DFT results

formula & theory & remark & minimum adsorbate–surface Cl–Sc distance [angstrom] & intramolecular Al–C bond length of the adsorbed species [angstrom] & longest Al-Cl bond length in the adsorbate [angstrom] \\
\hline
Al(CH3)2Cl2* on Al/Sc-terminated Al3Sc(111) & rev-vdW-DF2 & some starts fell apart, so it may be short-lived & 2.62 & 1.95 & 2.35 \\